Computed values

Fe₂Li₂O₆Si (C222) by r2SCAN+U => energy of formation -2.21 eV/atom
NbVMo2B4 (Amm2) by r2SCAN => energy of formation -0.70 eV/atom
AgPd₉Ta₂ (P4/mmm) by r2SCAN => energy of formation -0.39 eV/atom
AuTe₂Y (P-42₁m) by r2SCAN+rVV10 => energy of formation -1.01 eV/atom
Bi₃Sr₂ (Pnna) by r2SCAN+rVV10 => energy of formation -0.85 eV/atom
Ag₆Al₃Ga₂ (R-3m) by r2SCAN => energy of formation 0.01 eV/atom
Br₆NpY (C2) by r2SCAN+rVV10 => energy of formation -1.99 eV/atom
CuI₁₀Sc₆ (P-1) by r2SCAN+rVV10 => energy of formation -1.18 eV/atom
Ge₂La₄Mg (Cc) by r2SCAN => energy of formation -0.58 eV/atom
Ba₃In₂Sr₂ (R-3m) by r2SCAN => energy of formation -0.37 eV/atom
Al₂GeS₄ (Cccm) by r2SCAN => energy of formation -0.85 eV/atom
C₁₁H₁₉N₄O₄P (P-1) by r2SCAN+rVV10 => energy of formation -0.42 eV/atom
NbTi₂ (P2₁/m) by r2SCAN => energy of formation 0.06 eV/atom
Cs4Bi2S5 (Cm) by r2SCAN+rVV10 => energy of formation -1.02 eV/atom
Zn2(TeO3)F2 (Pnma) by r2SCAN => energy of formation -1.82 eV/atom
CaPt5As2 (Immm) by r2SCAN => energy of formation -0.53 eV/atom
SrAgIn3 (Cmcm) by r2SCAN => energy of formation -0.42 eV/atom
Pd₅Sc₄Ti (P4/mmm) by r2SCAN => energy of formation -0.81 eV/atom
CaGeRhSi₂ (I4mm) by r2SCAN => energy of formation -0.62 eV/atom
F₁₁PuZr₂ (Ibam) by r2SCAN => energy of formation -4.06 eV/atom
Cl₆GaTa (R-3) by r2SCAN+rVV10 => energy of formation -1.43 eV/atom
MnPd₄Pt₄ (I4/mmm) by r2SCAN => energy of formation -0.22 eV/atom
Lu₁₅O₂₄Zr (C2) by r2SCAN => energy of formation -3.80 eV/atom
Mn2CrS6 (C2/m) by r2SCAN+rVV10 => energy of formation -0.79 eV/atom
Ba2BiRuO6 (P63/mmc) by r2SCAN => energy of formation -2.02 eV/atom
C₁₁H₁₄N₃O₅P (P-1) by r2SCAN+rVV10 => energy of formation -0.33 eV/atom
Hf3FeZn (Fmmm) by r2SCAN => energy of formation -0.06 eV/atom
Li₂Sr₃Tl (P-3m1) by r2SCAN => energy of formation -0.20 eV/atom
AuGa₃Ge₄Sr₂ (P-4m2) by r2SCAN => energy of formation -0.39 eV/atom
HfSiTe (P4/nmm) by r2SCAN+rVV10 => energy of formation -0.81 eV/atom
AuGeMn₄N₂ (P-6m2) by r2SCAN => energy of formation -0.40 eV/atom
Cl₆KMgPd (C2) by r2SCAN+rVV10 => energy of formation -1.53 eV/atom